DFT results

Q: What does derived from HSE06, and from the study of self-trapping (r²SCAN+rVV10, with the carrier's self-interaction removed), with any spin-orbit correction give for triclinic ordered Na0.75Li0.25CO2 (#2)?
A: The calculated band gap (including any spin-orbit correction) minus the self-trapped hole level depth is 1.54 eV.